Cr1 O6 U1 in P4_2/m, tetragonal | r2SCAN+U | ΔH_f: -2.44 eV atom⁻¹
Fe1 Mo1 O5 P1 in Pnma, orthorhombic | a test of r2SCAN+U's magnetic order (no splitting calculated) | average altermagnetic splitting ⟨ΔE⟩ from HSE06: 0.000 eV
S2 Sc1 Tl1 in P6_3/mmc, hexagonal | r2SCAN | net spin moment: 0.00 Bohr magnetons per atom
In2 P1 Pt8 in P4/mmm, tetragonal | r2SCAN | net spin moment: 0.00 Bohr magnetons per atom